RbNiO2 (I-42d) | r2SCAN+U | calculated electronic band gap 1.78 eV